NiCu2 in I4/mmm / BEEF-vdW / computed VBM–CBM gap: 0.00 eV
Al2AsBi in I-42d, No. 122 / DFT-PBEsol / computed VBM–CBM gap: 0.63 eV
strontium lead sulfide SrPb5S6 in C2/m, No. 12, pressurized to 1.5 GPa / DFT-HSE06 / computed VBM–CBM gap: 1.47 eV
BaMg2Pb3S6 in C2/m / DFT-HSE06 / computed VBM–CBM gap: 1.78 eV
Lu3InS in Pm-3m, on the lattice of Sc3InS / DFT-HSE06 / computed VBM–CBM gap: 0.00 eV
CaPr2S3 in P-3m1 / DFT-HSE06 / computed VBM–CBM gap: 0.00 eV
Mg3ZnS3Te in R3m, No. 160, using the Cd3ZnS3Te cell parameters / HISS / computed VBM–CBM gap: 3.08 eV
intermetallic Ti2ZnIn in P4/mmm, No. 123 / HSEsol / computed VBM–CBM gap: 0.00 eV